DFT results

crystal & symmetry & case & theory & remark & computed smallest direct gap [eV] \\
\hline
ZrSSe & P3m1 & two-dimensional structure, N = 2 layers & rev-vdW-DF2 & - & 1.184 \\
PTeAsSe$_{2}$ & Cm & two-dimensional structure, 1-layer slab & HSE06@PBE & - & 0.775 \\
MgPbSSe & R3m & (11-20) surface, 4.0 Å film & HSE06 hybrid DFT & - & 3.474 \\
PtCoOSe(11-20) surface & R3m & 6.3 Å thin film & revPBE & doubtful: the gap is so narrow that the bands may be crossed or inverted & 0.123 \\
SiO$_{2}$ (silica) & - & film, in (001) orientation,, about 9 Å thick, with selenium in place of the outermost oxygen & PBE0@PBE & - & 4.386 \\
SnPbO$_{2}$ & P4/nmm & two-dimensional structure, N = 4 layers & HSE06@PBE & - & 2.424 \\
Bi2Sb4Te9 & C2/m & sheet, 1 layer & PBE+D3(BJ) & - & 0.981 \\
CaMoO$_{4}$ (calcium molybdate) & - & film, in (001) orientation,, ~8 Å thick & HSE06@PBE & - & 5.222 \\